Computed values

Task: estimate the LC-ωPBE-D3(BJ)/SMD//B3LYP-D4 result for the aqueous cleavage of the Si-O bond of SiF2-O in the ring SiF2O(SiH2O) (a cluster model of strained SiO2) by F⁻ (3 additional explicit water molecules, 1 M etchant, associative mechanism) (remark: this method missed its lab check; the change with temperature is unreliable; rough, as its top isn't a saddle).
Answer: log10 of the reaction rate per bond in 1/s from the Eyring equation at 80 °C with 1 M etchant 6.0

Task: estimate the ωB97M-V/C-PCM//B3LYP-D4 result for the aqueous cleavage of the Si-N bond of Si(NH2)2-NH in the ring Si(NH2)2NH(SiH2NH)3 (a cluster model of silicon nitride) by water (helped by H3PO4) (3 further explicit waters, etchant at 1 mol/L, associative path) (remark: this method missed its lab check; the change with temperature is unreliable; probably overstates the barrier, as another protonated group would leave first; another path, with a much lower barrier, may be taken instead; ωB97M-V's Si-N barriers are far below those from measured etch rates).
Answer: log10 of the reaction rate per bond in 1/s from the Eyring equation at 80 °C with 1 M etchant 4.8 and log10 of the reaction rate per bond in 1/s from the Eyring equation at 160 °C with 1 M etchant 4.5

Task: estimate the LC-ωPBE-D3(BJ)/SMD//B3LYP-D4 result for Ge–Si bond cleavage in GeH(SiH₃)₂-SiH₃ (a cluster model of SiGe) by aqueous F⁻ in the presence of NH₄⁺ (3 more waters included explicitly, 1 mol dm⁻³ etchant with its components already associated, proceeds directly with no adduct) (remark: this method missed its lab check; the change with temperature is unreliable; ωB97M-V's barriers for Ge and SiGe are far above those from measured etch rates).
Answer: per-bond log10 TST rate (rate in s⁻¹) for 1 M preassociated etchant at T = 80 °C -16.9

Q: What does DLPNO-CCSD(T)/CBS//B3LYP-D4 plus ωB97M-V/SMD solvation give for aqueous-phase HF attack cleaving the Ge–N linkage of the GeF₃-NH₂ cluster representing an oxidized germanium nitride surface (3 additional explicit water molecules, 1 M etchant, associative mechanism) (remark: this method missed its lab check; the change with temperature is unreliable)?
A: The log10 of the reaction rate per bond in 1/s from the Eyring equation at 80 °C with 1 M etchant is -1.0.

Q: What does ωB97M-V/C-PCM//B3LYP-D4 give for the SiH₂(SiH₃)-SiH₃ + HO₂⁻ reaction in water (Si–Si bond oxidation, silicon cluster model) (6 extra explicit H2O, [etchant] = 1 M, multistep oxidation pathway) (remark: this method missed its lab check; the change with temperature is unreliable)?
A: The log10 of the reaction rate per bond in 1/s from the Eyring equation at 80 °C with 1 M etchant is 3.4.

Task: estimate the LC-ωPBE-D3(BJ)/SMD//B3LYP-D4 result for wet-chemical scission of the organosilicate low-k model compound Si(OSiH₃)(CH₃)₂–OSiH₃ at its Si–O bond by F⁻ plus NH₄⁺ in aqueous medium (associative mechanism, 3 additional explicit waters, preformed etchant complex at 1 mol/L) (remark: this method missed its lab check; the change with temperature is unreliable).
Answer: per-bond log10 TST rate (rate in s⁻¹) for 1 M preassociated etchant at T = 80 °C -1.3

Task: estimate the r2SCAN-D4/SMD//B3LYP-D4 result for H₃O⁺-assisted hydrolysis of Si(OSiH₃)₂(OH)–OH (a cluster mimicking SiO₂) at the Si–O bond in water (3 additional explicit water molecules, 1 M etchant, associative mechanism) (remark: this method missed its lab check; the change with temperature is unreliable; probably too high, as the hydronium must stay beside the bond).
Answer: log10 of the reaction rate per bond in 1/s from the Eyring equation at 80 °C with 1 M etchant 0.5 and log10 of the reaction rate per bond in 1/s from the Eyring equation at 160 °C with 1 M etchant 1.1

Q: What does PBE0-D3(BJ)/SMD//B3LYP-D4 give for the wet-etch step in which H₃PO₄ in water breaks the Si-O bond of the SiO₂ cluster model Si(OH)₃-OSi(OH)₃ (3 additional explicit water molecules, 1 M etchant, associative mechanism) (remark: this method missed its lab check)?
A: The log10 of the reaction rate per bond in 1/s from the Eyring equation at 25 °C with 1 M etchant is -1.1.

Q: What does DLPNO-CCSD(T)/CBS//B3LYP-D4 plus ωB97M-V/SMD solvation give for the wet-etch step in which HF in water breaks the In-P bond of the InP cluster model In(OH)₂(H₂O)-PH₂ (plus 2 explicit H2O, etchant conc. 1 M, route beginning with attachment of the incoming group to the metal) (remark: this method missed its lab check; the change with temperature is unreliable; the metal has fewer neighbors than in many solids, so may react far more easily than its film; the metal may hold too few waters; ωB97M-V's barriers on metals are below measured ones)?
A: The log10 of the reaction rate per bond in 1/s from the Eyring equation at 80 °C with 1 M etchant is -1.8.

Task: estimate the r2SCAN-D4/SMD//B3LYP-D4 result for the breaking of the Si-Ge bond in a cluster model of SiGe, SiH₃-GeH₃, by HF with H₃O⁺ participation in the aqueous phase (3 more waters included explicitly, 1 mol dm⁻³ etchant with its components already associated, proceeds directly with no adduct) (remark: this method missed its lab check; the change with temperature is unreliable; ωB97M-V's barriers for Ge and SiGe are far above those from measured etch rates).
Answer: per-bond log10 TST rate (rate in s⁻¹) for 1 M preassociated etchant at T = 80 °C -5.9

Task: estimate the PBE0-D3(BJ)/SMD//B3LYP-D4 result for the aqueous cleavage of the Si-O bond of Si(OH)3-OGe(OH)3 (a cluster model of SiGe's oxide) by OH⁻ with N(CH3)4⁺ (associative mechanism, 3 additional explicit waters, preformed etchant complex at 1 mol/L) (remark: this method missed its lab check; the change with temperature is unreliable).
Answer: per-bond log10 TST rate (rate in s⁻¹) for 1 M preassociated etchant at T = 80 °C 5.6

Q: What does ωB97M-V/C-PCM//B3LYP-D4 give for aqueous peracetic acid–HF oxidation of the Si–Si bond of SiHF₂–SiH₃ as a molecular model of silicon (3 additional explicit water molecules, 1 M preassociated etchant, stepwise oxidation) (remark: this method missed its lab check; the change with temperature is unreliable)?
A: The per-bond log10 TST rate (rate in s⁻¹) for 1 M preassociated etchant at T = 80 °C is 1.8.